Calculated properties

r2SCAN predicts that BiVP2Br2 (Pm) has an electronic DOS in a window of about ±0.4 eV centered on the Fermi energy of 0.357 states/eV per atom, a DOS spin polarization near E_F of 40.52 % and a highest spin magnetic moment among all atomic sites of 0.786 μ_B. MACE-MPA-0+D3(BJ) (machine-learned potential) gives cubic OsCaSrH6 (F-43m, No. 216) a polycrystalline transverse sound velocity of 2.763 km/s and a Debye temperature from elastic wave velocities of 407.6 K. LDA gives the (11-20) surface plane of hexagonal Mg2PCl (P-6m2, No. 187) (13.4 Å thick layer) a conduction band minimum below the vacuum level of 4.13 eV. rSCAN predicts that Hf2CrN3 (P-3m1) (remark: doubtful: it includes the strain energy of another functional's geometry) has an E_form of -1.58 eV atom⁻¹. HSE06 gives the (11-20) surface plane of trigonal Hg2SeTe (P3m1, No. 156) (6.7 Å thick layer) a calculated band gap of 1.74 eV. optB86b-vdW gives N_O in rhombohedral InAuO2 (R-3m, No. 166) (12.5% N doping) an electronic DOS in a window of about ±0.4 eV centered on the Fermi energy of 0.370 states/eV per atom. PBE gives a (110) film of TlAs (about 9 Å thick, with P for the outermost As) a conduction band minimum below the vacuum level of 4.57 eV. LDA predicts that Ge substituting for Si (site 2 of 2) in R8 Si (R-3) (1 in 32) (remark: doubtful: it includes the strain energy of another functional's geometry) has an energy of substitution of 0.17 eV. WC gives Nb substituting for Ti in TiFeSb (F-43m) (1 in 8) an electronic DOS in a window of about ±0.4 eV centered on the Fermi energy of 0.900 states/eV per atom, a DOS spin polarization near E_F of -58.74 %, a M_tot per cell of 6.778 μ_B and a highest spin magnetic moment among all atomic sites of 1.165 μ_B. LDA predicts that tetragonal Ni3CoSi8 (P4/mmm, No. 123) has a unit-cell edge length a of 3.768 angstrom and a unit-cell parameter c of 10.57 angstrom. When HfS2 (P-3m1) is measured, the band gap is 1.96 eV (indirect). mBJ predicts that hexagonal HfS2 (P63mc, No. 186) has a calculated width of the largest electronic gap close to E_F of 1.734 eV and a calculated energy gap between occupied and unoccupied states of 1.734 eV. PBE gives the (101) surface plane of tetragonal Bi2O2Te (I4/mmm, No. 139) (11.5 Å thick layer) a conduction band minimum below the vacuum level of 3.39 eV. HSE06 predicts that a neutral Y vacancy (site 1 of 2) in Y2TaNbO8 (C2) (24-atom cell) has a M_tot per cell of 1 μ_B and a highest spin magnetic moment among all atomic sites of 0.639 μ_B. Measurements on HgS (P3121) find a band gap of 2.1 eV (red form). HSE06 predicts that wurtzite HgS (P63mc, No. 186) has a calculated min. direct gap of 0.393 eV. r2SCAN gives a neutral Ge vacancy in SnGeO4 (P2/c) (24-atom cell) (remark: doubtful) a highest spin magnetic moment among all atomic sites of 0.764 μ_B. r2SCAN predicts that ScInO3 (R3c) has a volume per atom of 12.2 A^3/atom.